Simulation summary

crystal, symmetry, system, method, result
VTe2, "P-6m2, #187", "+2% biaxial strain in the (0001) plane, other dimensions held", PBEsol+DMFT, largest long-lived d-shell local moment in the paramagnetic state 0.850 Bohr magnetons; largest instantaneous d-electron local moment 2.025 Bohr magnetons; quasiparticle mass enhancement 1.882
TiPtCu2, "Cmcm, #63", -, PBEsol+DMFT, largest long-lived d-shell local moment in the paramagnetic state 0.294 Bohr magnetons; largest instantaneous d-electron local moment 1.623 Bohr magnetons; quasiparticle mass enhancement 1.188
RuPt2Zn, "P4/mmm, #123", -, PBEsol+DMFT, largest long-lived d-shell local moment in the paramagnetic state 0.334 Bohr magnetons; largest instantaneous d-electron local moment 1.554 Bohr magnetons; quasiparticle mass enhancement 1.237
TaTiC, "Pmmn, #59", -, PBEsol+DMFT, largest long-lived d-shell local moment in the paramagnetic state 0.070 Bohr magnetons; largest instantaneous d-electron local moment 1.532 Bohr magnetons; quasiparticle mass enhancement 1.036
VSe2, "Pnma, #62", on the lattice of HfSe2, PBEsol+DMFT, largest long-lived d-shell local moment in the paramagnetic state 1.469 Bohr magnetons; largest instantaneous d-electron local moment 2.256 Bohr magnetons; quasiparticle mass enhancement 2.910
Hf2TiO6, "P-3m1, #164", -, PBEsol+DMFT, largest long-lived d-shell local moment in the paramagnetic state 0.000 Bohr magnetons; largest instantaneous d-electron local moment 1.140 Bohr magnetons
1T-NbTe2, "P-3m1, #164", at 2 GPa, PBEsol+DMFT, largest long-lived d-shell local moment in the paramagnetic state 0.164 Bohr magnetons; largest instantaneous d-electron local moment 1.769 Bohr magnetons; quasiparticle mass enhancement 1.125
PdSb2, "Pnnm, #58", -, PBEsol+DMFT, largest long-lived d-shell local moment in the paramagnetic state 0.020 Bohr magnetons; largest instantaneous d-electron local moment 0.774 Bohr magnetons; quasiparticle mass enhancement 1.009